r2SCAN meta-GGA run on Y2Ca3GeS4 (Cm, no. 8) finished: E_f = -2.10 eV/atom